Simulation summary

B2GP-PLYP-D3(BJ)//ωB97X-D3(BJ) predicts that the polar dissociation of an isolated Ni(NH₂)₂ molecule to Ni(NH₂)⁺ and NH₂⁻ by electron impact (remark: not checked against measurements) has a 0 K thermochemical threshold energy of 9.80 eV.
r²SCAN-D4//ωB97X-D3(BJ) gives the gas-phase dissociative electron attachment e⁻ + SbCl2(SH) → SbCl2 + SH⁻ (remark: not checked against measurements) a 0 K thermochemical threshold energy of 0.34 eV.
r²SCAN-D4//ωB97X-D3(BJ) gives the gas-phase ion-pair formation e⁻ + GaCl3(PMe3) → GaCl2(PMe3)⁺ + Cl⁻ + e⁻ (remark: not checked against measurements) a 0 K thermochemical threshold energy of 6.89 eV.
r²SCAN-D4//ωB97X-D3(BJ) gives the gas-phase dissociative ionization e⁻ + Sn(NHMe)(NEtMe) → Sn(NHMe) + NEtMe⁺ (rearranged) + 2 e⁻ (remark: not checked against measurements) a 0 K thermochemical threshold energy of 7.80 eV.
CCSD(T)//ωB97X-D3(BJ) gives the gas-phase DI channel e⁻ + CH₃CHF₂ → 2e⁻ + CH₃CHF⁺ + F (parent molecule: 1,1-difluoroethane) a 0 K thermochemical threshold energy of 13.06 eV.
r²SCAN-D4//ωB97X-D3(BJ) predicts that the formation of the loosely bound complex CF₂BrCFBr⁻ and a free F atom by DEA to CF₂BrCF₂Br in the gas phase (parent molecule: 1,2-dibromotetrafluoroethane) (remark: not checked against measurements) has a 0 K thermochemical threshold energy of 2.09 eV.
r²SCAN-D4//ωB97X-D3(BJ) predicts that Sc–I bond cleavage on electron attachment to gas-phase ScI giving I⁻ and neutral Sc (remark: not checked against measurements; a ground state's spin is unsure) has a 0 K thermochemical threshold energy of 0.55 eV.
ωB97M-V//ωB97X-D3(BJ) predicts that the gas-phase dissociative ionization e⁻ + tBuF → tBu + F⁺ + 2 e⁻ (parent molecule: tert-butyl fluoride) has a 0 K thermochemical threshold energy of 22.41 eV.
ωB97M-V//ωB97X-D3(BJ) predicts that the gas-phase dissociative electron attachment e⁻ + AsCl2(NEt2) → AsCl(NEt2)⁻ + Cl (remark: not checked against measurements) has a 0 K thermochemical threshold energy of 1.89 eV.
B2GP-PLYP-D3(BJ)//ωB97X-D3(BJ) gives dissociative electron attachment to gas-phase HfF₂Cl₂ yielding Cl⁻ and HfF₂Cl (remark: not checked against measurements) a 0 K thermochemical threshold energy of 1.77 eV.
r²SCAN-D4//ωB97X-D3(BJ) gives the gas-phase ion-pair formation e⁻ + V(OMe) → V⁺ + OCH3⁻ + e⁻ (remark: not checked against measurements) a 0 K thermochemical threshold energy of 9.35 eV.
CCSD(T)//ωB97X-D3(BJ) predicts that the gas-phase dissociative electron attachment e⁻ + Co(EtCp) → Co + EtCp⁻ (remark: not checked against measurements) has a 0 K thermochemical threshold energy of 1.64 eV.
r²SCAN-D4//ωB97X-D3(BJ) predicts that the gas-phase dissociative ionization e⁻ + Bi(vinyl)2 → Bi(vinyl)⁺ + C2H3 + 2 e⁻ (remark: not checked against measurements) has a 0 K thermochemical threshold energy of 9.60 eV.
CCSD(T)//ωB97X-D3(BJ) predicts that the gas-phase dissociative ionization e⁻ + AlF3(OMe2) → AlF3⁺ + Me2O + 2 e⁻ (remark: not checked against measurements) has a 0 K thermochemical threshold energy of 16.11 eV.
ωB97M-V//ωB97X-D3(BJ) gives the gas-phase dissociative ionization e⁻ + CH2=NH → CH2 + NH⁺ + 2 e⁻ (parent molecule: methanimine) (remark: a ground state's spin is unsure) a 0 K thermochemical threshold energy of 20.18 eV.
ωB97M-V//ωB97X-D3(BJ) predicts that dissociative electron attachment to gas-phase ZnCl(NSi₂H₆) yielding Cl⁻ and Zn(NSi₂H₆) (remark: not checked against measurements) has a 0 K thermochemical threshold energy of 0.95 eV.
B2GP-PLYP-D3(BJ)//ωB97X-D3(BJ) predicts that the gas-phase ion-pair formation e⁻ + Ag(dmae) → Ag⁻ + dmae⁺ (rearranged) + e⁻ (dmae: 2-dimethylaminoethoxo) (remark: not checked against measurements) has a 0 K thermochemical threshold energy of 5.86 eV.
r²SCAN-D4//ωB97X-D3(BJ) gives the gas-phase dissociative electron attachment e⁻ + GeCl3(NEtMe) → GeCl2(NEtMe)⁻ + Cl (remark: not checked against measurements) a 0 K thermochemical threshold energy of 0.78 eV.
r²SCAN-D4//ωB97X-D3(BJ) predicts that the gas-phase ion-pair formation e⁻ + HfCp2H → HfCpH⁺ + Cp⁻ + e⁻ (remark: not checked against measurements) has a 0 K thermochemical threshold energy of 9.26 eV.
r²SCAN-D4//ωB97X-D3(BJ) gives the gas-phase dissociative ionization e⁻ + SnCl3(SMe) → SnCl2(SMe) + Cl⁺ + 2 e⁻ (remark: not checked against measurements) a 0 K thermochemical threshold energy of 16.50 eV.
B2GP-PLYP-D3(BJ)//ωB97X-D3(BJ) predicts that loss of a neutral Te atom on electron ionization of gaseous Te(OH) to leave OH⁺ and 2 free electrons (remark: not checked against measurements) has a 0 K thermochemical threshold energy of 15.50 eV.
r²SCAN-D4//ωB97X-D3(BJ) gives the gas-phase dissociative ionization e⁻ + RuBr4 → RuBr3⁺ + Br + 2 e⁻ (remark: not checked against measurements; a ground state's spin is unsure) a 0 K thermochemical threshold energy of 11.09 eV.
ωB97M-V//ωB97X-D3(BJ) gives the gas-phase dissociative ionization e⁻ + BCl3(py) → BCl2(py) + Cl⁺ + 2 e⁻ (py: pyridine) (remark: not checked against measurements) a 0 K thermochemical threshold energy of 16.71 eV.
ωB97M-V//ωB97X-D3(BJ) predicts that the gas-phase dissociative electron attachment e⁻ + InFI2 → InFI⁻ + I (remark: not checked against measurements) has a 0 K thermochemical threshold energy of -0.74 eV.
B2GP-PLYP-D3(BJ)//ωB97X-D3(BJ) predicts that the gas-phase dissociative ionization e⁻ + AlH2(tBu) → AlH2 + tBu⁺ + 2 e⁻ (remark: not checked against measurements) has a 0 K thermochemical threshold energy of 9.57 eV.
PBE0-D3(BJ)//ωB97X-D3(BJ) predicts that the gas-phase ion-pair formation e⁻ + V(O)H2 → V(O)H⁺ + H⁻ + e⁻ (remark: not checked against measurements) has a 0 K thermochemical threshold energy of 9.96 eV.
B2GP-PLYP-D3(BJ)//ωB97X-D3(BJ) predicts that the gas-phase dissociative ionization e⁻ + Ge(OH)(Me-amd) → Ge(Me-amd)⁺ + OH + 2 e⁻ (Me-amd: N,N'-dimethylacetamidinato) (remark: not checked against measurements) has a 0 K thermochemical threshold energy of 9.79 eV.
CCSD(T)//ωB97X-D3(BJ) gives the gas-phase DEA pathway from B(GeH₃)Cl₂ to the fragment anion GeH₃⁻ and its neutral counterpart BCl₂ (remark: not checked against measurements) a 0 K thermochemical threshold energy of 1.87 eV.
B2GP-PLYP-D3(BJ)//ωB97X-D3(BJ) gives the gas-phase dissociative ionization e⁻ + HfEtCl → HfEt⁺ (rearranged) + Cl + 2 e⁻ (remark: not checked against measurements; the spin-orbit correction may lower a closed shell slightly too much) a 0 K thermochemical threshold energy of 11.56 eV.
CCSD(T)//ωB97X-D3(BJ) predicts that the gas-phase ion-pair formation e⁻ + Mo(O)Et → MoEt⁺ (rearranged) + O⁻ + e⁻ (remark: not checked against measurements; some of this molecule's thresholds have a large triples correction) has a 0 K thermochemical threshold energy of 11.47 eV.
CCSD(T)//ωB97X-D3(BJ) gives the gas-phase ion-pair formation e⁻ + HfCl3(SMe) → HfCl2(SMe)⁺ (rearranged) + Cl⁻ + e⁻ (remark: not checked against measurements) a 0 K thermochemical threshold energy of 8.96 eV.
r²SCAN-D4//ωB97X-D3(BJ) gives the gas-phase dissociative ionization e⁻ + Mo(OH)2 → Mo(OH) + OH⁺ + 2 e⁻ (remark: not checked against measurements) a 0 K thermochemical threshold energy of 17.19 eV.